With transition-state theory on r2SCAN+rVV10, we obtain for the reaction HfI4 → HfI3* + I* at a full inhibitor layer of ethanol (bound by EtOH → C2H5O* + ½ H2; 4.7 per nm²) on clean copper (111) surface (in-plane cell area 1.48 nm², pressure of the gas 10 Pa) (remark: not checked against measurements; from a constrained structure, not a true saddle; includes a rearrangement of the surface; the inhibitors move aside, over an unknown barrier; with estimated vibrations) a log10 of the reactive sticking probability at 250 °C of 0.0.

Calculations on the Σ11 (441)/(-2-25)[1-10] asymmetric tilt grain boundary in rock-salt MgO with DFT-PBEsol (remark: not checked against measurements) yield an interfacial work of separation of 2.28 J m⁻².

Calculations on an O atom (neighbours Ga at 1.80 Å (which has 4 O), Ga at 1.82 Å (4 O), Ga at 2.34 Å (4 O); 3.01 Å from the defect) at an O vacancy (charge 0; the missing O was bonded to 3 Ga; nearest metals Ga at 1.1 Å, Ga at 1.7 Å, Ga at 2.6 Å, Ga at 3.1 Å and Ga at 3.5 Å) in a-Ga$_{2}$O$_{3}$ (1 eV broadening, energies calibrated against the measured ZnO peak) with LAK with a full core hole on r2SCAN geometries (remark: not checked against measurements; a learned potential made the glass) yield an O K-edge σ$_{abs}$ at peak 1 of 3 of 1.04 Mb, an absolute height of the 2nd of 3 peaks in the oxygen K-edge absorption spectrum of 0.72 Mb and an O K-edge absorption cross section at the 3rd of 3 peaks of 0.42 Mb.

Calculations on the gas-phase dissociation AlMe(NHtBu) → Al(NHtBu) + CH3 with B2GP-PLYP-D3(BJ)//ωB97X-D3(BJ) (remark: not checked against measurements) yield a bond dissociation energy at 0 K of 1.65 eV.

Calculations on an N atom (bonded to 2 C and Hf) of intact adsorbed Hf(NMe2)4 on pristine CoSi$_{2}$(111) terminated by a complete Si–Co–Si triple layer (surface concentration Γ = 0.91 nm⁻²) with PBEsol ΔSCF on r2SCAN+rVV10 geometries (remark: its lab check passed, but had no case like this; the hole is probably overscreened in this small cell) yield an E$_{B}$(N 1s) (E$_{F}$ = 0, calibrated to one experimental line) of 398.36 eV.

Calculations on wurtzite GaN with 4.17% Li and 4.17% P on the cation sublattice (σ = 0, single SQS configuration, Ga$_{44}$Li$_{2}$P$_{2}$N$_{48}$) with r2SCAN+rVV10 (remark: not checked against measurements) yield a kt² of 1.6 %.

With transition-state theory on r2SCAN+rVV10, we obtain for the reaction O-[C5H13O2Si]* + Hf(NMe2)4 → O-Hf(NMe2)3* + [C5H13O2Si]NMe2 (Hf(NMe2)4 = tetrakis(dimethylamido)hafnium) at a full inhibitor layer of trimethoxy(propyl)silane (bound by Si(nPr)(OMe)3 + H* → SiC5H13O2* + CH4O; 2.8 per nm²) on a-SiO$_{2}$ (4.1 OH/nm²) (in-plane cell area 1.45 nm², pressure of the gas 10 Pa) (remark: not checked against measurements; one patch of a glass that a learned potential made; the slab has a lower form; with estimated vibrations) a log10 of the net rate per site in s⁻¹ at 150 °C, ignoring competing reactions of -29.9, a log10 of the net rate per site in s⁻¹ at 250 °C, ignoring competing reactions of -25.3 and a log10 of the net rate per site in s⁻¹ at 350 °C, ignoring competing reactions of -22.0.

Calculations on the aqueous cleavage of the Si-H bond of Si(OSiH3)3-H (a cluster model of silicon's native oxide) by HF with H3O⁺ (associative route in 1 M pre-associated etchant with 3 extra explicit solvent waters) with LC-ωPBE-D3(BJ)/SMD//B3LYP-D4 (remark: this method missed its lab check) yield a Gibbs free energy barrier at 25 °C (largest rise from the reactants or any preceding minimum) of 102.6 kJ/mol and a decadic logarithm of the Eyring–Polanyi rate per bond in s⁻¹ at 25 °C with the pre-formed etchant complex at 1 mol dm⁻³ of -5.2.

With RPBE//rev-vdW-DF2, we obtain for the reaction Mo(N(CH3)2)3(NH2)* → Mo(N(CH3)2)3(NH)* + H* on Mo/N-terminated β-Mo2N(001) (remark: this method puts whole depositions too far uphill) a reaction energy with each species adsorbed separately of -0.41 eV.

Calculations on Si–N bond rupture upon HF attack on the silicon nitride model compound Si(NHSiH$_{3}$)$_{2}$F-NHSiH$_{3}$ in aqueous media (microsolvated by 3 extra waters, 1 mol/L etchant, associative route) with r2SCAN-D4/SMD//B3LYP-D4 (remark: this method missed its lab check; the change with temperature is unreliable; ωB97M-V's Si-N barriers are far below those from measured etch rates) yield a log10 k (Eyring, per bond, k in s⁻¹, 80 °C, 1 M etchant) of 5.2.

Calculations on an In atom (bonded to 5 O; 3.64 Å from the defect) at an O vacancy holding one H (charge +1; as H on metal; the missing O was bonded to 3 In; nearest metals In at 1.9 Å, In at 2.1 Å, In at 2.1 Å, Zn at 3.2 Å and Zn at 3.4 Å) in amorphous InGaZnO4 of low density (4.75 g/cm³) with DFT-r2SCAN (remark: such values missed their lab check, which had only other elements; a learned potential made the glass) yield a C_Q(¹¹⁵In) of 387 MHz and a η$_{Q}$ of 0.49.

Calculations on the F-43m GaAs host with germanium incorporated at 3.12% of the arsenic lattice positions (6.9×10²⁰ cm⁻³) (periodically repeated neutral dopants, lattice constants fixed at the undoped r2SCAN values, no SOC) with DFT-r2SCAN (remark: not checked against measurements) yield a position of the L conduction-band minimum relative to E$_{c}$ before doping of 0.409 eV and a shift of the L-point conduction band valley relative to E$_{C}$ after doping of -0.014 eV.

With rev-vdW-DF2, we obtain for the band of the antisymmetric deformation of GeH3 bonded to Ge (2 modes per cell) at the reacting site after the step GeH4(g) → GeH3* + H* (at two bonded surface atoms (bare Ge and bare Ge)) on otherwise H-covered Ge(110) (1.4 nm² cell) (remark: not checked against measurements; the product may have lower forms) an IR intensity per cell with the field normal to the surface of 3.0 km/mol.

Calculations on the aqueous [Fe(C$_{3}$H$_{5}$O$_{3}$)(H$_{2}$O)$_{4}$]²⁺ ion (octahedral, sextet, ligand bound by 1 alcohol O and 1 carboxyl O, protonated at carboxyl O; ligand, in any protonation state: L-lactate) with ωB97M-V/SMD//B3LYP-D4 with no outer waters yield a net atomic charge of iron from intrinsic atomic orbitals of 1.88 e, an intrinsic atomic orbital charge on the L-lactate ligand of -0.4 e, an average H2O ligand charge (IAO) of 0.13 e, an IAO charge on the most positive H of 0.450 e and an atomic spin population of iron of 4.28.

Calculations on a substitutional vanadium atom in c-elemental silicon (net magnetization 1 μB (q = 0), 2 μB (q = -1)) with HISS (remark: the spin is unsure; such values missed their lab check) yield a PL band width W(0 K) for electron capture by the 0 state of 0.08 eV and a FWHM at 0 K of the luminescence from hole capture by a centre of charge -1 of 0.08 eV.

With optB88-vdW//rev-vdW-DF2, we obtain for the reaction PtCl2(CO)2(g) + 2/3 Si3H8(g) → PtSi(s) + SiCl2(g) + 2 CO(g) + 8/3 H2(g) (remark: this method missed its lab check, putting depositions too far uphill) a reaction energy without zero-point or thermal corrections of -0.58 eV, a ΔG$_{rxn}$ (200 °C, each gas at 1 bar) of -3.16 eV, a ΔG$_{rxn}$ (300 °C, each gas at 1 bar) of -3.64 eV and a ΔG$_{rxn}$ (400 °C, each gas at 1 bar) of -4.12 eV.

With ωB97M-V/SMD//B3LYP-D4, we obtain for the second transition state in the aqueous cleavage of the Si-O bond of Si(OH)2-O in the ring Si(OH)2O(Si(OH)2O) (a cluster model of strained SiO2) by F⁻ (3 further explicit waters, etchant at 1 mol/L, associative path; at this point: Si-O breaks) a WBI of the Si–O bond to the leaving group of 0.25, an intrinsic atomic orbital partial charge on the central silicon atom of 1.94 e and an intrinsic atomic orbital (IAO) charge of the departing oxygen of -1.10 e.

With PBEsol on rescaled r2SCAN geometries, we obtain for B at a vacancy trap on the Si sublattice of nickel monosilicide in #62 (remark: not checked against measurements) a log₁₀ c$_{v}$ for 50% B trapping at 100 °C (c$_{v}$ in vacancies per host atom) of -35.2, a log₁₀ c$_{v}$ for 50% B trapping at 400 °C (c$_{v}$ in vacancies per host atom) of -19.8 and a log₁₀ c$_{v}$ for 50% B trapping at 800 °C (c$_{v}$ in vacancies per host atom) of -12.7.

With ωB97M-V//ωB97X-D3(BJ), we obtain for the reaction Ge$_{2}$H$_{6}$(g) + e⁻ → GeH$_{2}$(GeH$_{3}$)⁺(g) + H⁻(g) + e⁻ (remark: not checked against measurements) a thermochemical threshold at 0 K of 10.06 eV.

Calculations on Ag_5 cluster on an h-BN monolayer (no reaction with the surface) with rev-vdW-DF2 (remark: the same calculation in r2SCAN+rVV10 missed its lab check; the program warned about an electronic state) yield an energy of the heaped or upright form less the flat-lying form of 0.33 eV.

Calculations on Al on N's site in a stack of monoclinic HfO2(010) between TiN(001) electrodes (2.4 Å from the electrode's outer plane at interface 1, at a site bonded to 5 Ti, 9.4×10¹³ per cm²) with DFT-PBEsol (remark: one site in one model; the defect moves or rebonds away from this site; not checked against measurements) yield a formation energy at the electrode's Fermi level (against fcc Al and N2 molecules) of 2.73 eV.

With r2SCAN + a Boltzmann size-effect model, we obtain for LiRuGa2 in Fm-3m ((110) top surface, current in that plane and perpendicular to [1-10], single crystal with fully diffuse surfaces) (remark: not checked against measurements; its bulk resistivity comes from a calculation that missed its lab check) a 295 K resistivity of a 5 nm-thick film of 32.4 uOhm cm, a 295 K resistivity of a 10 nm-thick film of 27.7 uOhm cm and a 295 K resistivity of a 20 nm-thick film of 25.4 uOhm cm.

Calculations on aqueous Si-O scission with H$_{2}$PO$_{4}$⁻ as the etching species (Si(OH)F$_{2}$-OSiH$_{3}$ cluster for SiO$_{2}$) (microsolvated by 3 extra waters, 1 mol/L etchant, associative route) with ωB97M-V/SMD//B3LYP-D4 (remark: this method missed its lab check; the change with temperature is unreliable) yield a Gibbs free energy barrier at 80 °C (largest rise from the reactants or any preceding minimum) of 46.5 kJ/mol, a log10 k (Eyring, per bond, k in s⁻¹, 80 °C, 1 M etchant) of 6.0, a Gibbs free energy barrier at 160 °C (largest rise from the reactants or any preceding minimum) of 61.7 kJ/mol and a log10 k (Eyring, per bond, k in s⁻¹, 160 °C, 1 M etchant) of 5.5.

With DFT-r2SCAN, we obtain for layered hexagonal (held flat) AlN with B on 16.7% of the cation sites, with the dopants confined to every second basal plane (stress-free, Al40B8N48 cell) (remark: not checked against measurements) a total energy relative to the wurtzite structure of 317.3 meV per formula unit.

Calculations on H$_{2}$ as a molecular interstitial in an amorphous oxide with cation composition In:Zn = 1:3 (Fermi level at the CBM, referenced to gas-phase H$_{2}$) with DD-PBE0 (remark: a learned potential made the glass; not checked against measurements) yield an intact-H$_{2}$ formation energy standard deviation (over sites next to voids, defect charge 0) of 0.24 eV.

Calculations on a 5-layer stack of WS2 in AbA CaC AbA CaC AbA stacking (sites lettered from the bottom, anions in capitals) with optB86b-vdW (remark: not checked against measurements) yield an electrostatic potential offset of layer 2 relative to layer 1 (averaged over each layer's atoms, layers labelled from the bottom) of 63.8 mV, an electrostatic potential offset of layer 3 relative to layer 2 (averaged over each layer's atoms, layers labelled from the bottom) of -56.1 mV, an electrostatic potential offset of layer 4 relative to layer 3 (averaged over each layer's atoms, layers labelled from the bottom) of 56.1 mV and an electrostatic potential offset of layer 5 relative to layer 4 (averaged over each layer's atoms, layers labelled from the bottom) of -63.8 mV.

Calculations on the aqueous oxidation of the Si-As bond of Si(OH)3-AsH2 (a cluster model of arsenic-doped silicon) by peracetic acid (3 further explicit waters, etchant at 1 mol/L, multistep oxidation) with ωB97M-V/SMD//B3LYP-D4 (remark: this method missed its lab check; B3LYP-D4 and ωB97M-V disagree, so the saddle may be misplaced) yield a Gibbs free energy barrier at 25 °C (largest rise from the reactants or any preceding minimum) of 88.1 kJ/mol, a log10 k (Eyring, per bond, k in s⁻¹, 25 °C, 1 M etchant) of -2.6 and a log10 k$_{Eyring}$ (second order, per bond, k in L mol⁻¹ s⁻¹, dilute limit, 25 °C) of -2.6.

Calculations on CsCl-type ruthenium monoaluminide (monocrystalline with (111) top facet, current flow in the plane of that facet and normal to [10$\bar{1}$], zero surface specularity) with r2SCAN + a Boltzmann size-effect model (remark: not checked against measurements; its bulk resistivity comes from a calculation that missed its lab check) yield a 295 K resistivity of a 5 nm-thick film of 13.2 uOhm cm, a 295 K resistivity of a 10 nm-thick film of 9.98 uOhm cm and a 295 K resistivity of a 20 nm-thick film of 8.25 uOhm cm.

Calculations on In–P bond oxidation in InCl$_{2}$(H$_{2}$O)-PH$_{2}$ (InP cluster model) by aqueous H$_{2}$O$_{2}$ (with 3 more explicit water molecules and 1 mol dm⁻³ etchant, oxidation in more than one step, not the most favourable route found) with r2SCAN-D4/SMD//B3LYP-D4 (remark: this method missed its lab check; the metal has fewer neighbors than in many solids, so may react far more easily than its film; the metal may hold too few waters; ωB97M-V's barriers on metals are below measured ones) yield a Gibbs free energy barrier at 25 °C (largest rise from the reactants or any preceding minimum) of 60.7 kJ/mol.

Calculations on an O atom (bonded to 1 Ga and 2 Zn at 1.80 to 1.95 Å) in non-crystalline In–Ga–Zn oxide with [In]:[Ga]:[Zn] = 1:1:2 (defect-free quenched configuration #2) with DFT-r2SCAN (remark: such values missed their lab check; a learned potential made the glass) yield an electric quadrupole coupling constant C_Q of the O-17 nucleus of 4.40 MHz and a η$_{Q}$ of 0.72.

Calculations on polar orthorhombic ZrO$_{2}$ (space group 29) with cation-site Sc at 6.25% and compensating O vacancies on 1.56% of the O sublattice (-2% biaxial strain relative to the polar phase's (111) plane, lowest-energy orientation for this phase, one Zr$_{30}$Sc$_{2}$O$_{63}$ SQS cell) with r2SCAN+rVV10 yield an effective coordination number around Sc of 6.3, an average first-shell bond length of Sc of 2.125 Å, an effective coordination number around Zr of 6.7, an average first-shell bond length of Zr of 2.129 Å, an effective coordination number around O of 3.4 and an average first-shell bond length of O of 2.128 Å.

Calculations on the aqueous reaction HCl + Ge(OH)2(GeH3)2 → GeH4 + GeCl(OH)2(GeH3) (undissociated molecules at 1 mol/L in pure water, no explicit solvent) with ωB97M-V/SMD//B3LYP-D4 (remark: checked against only a few measurements) yield a Δ$_{r}$G(25 °C) of -62.5 kJ/mol and a Δ$_{r}$E (electronic) of -60.1 kJ/mol.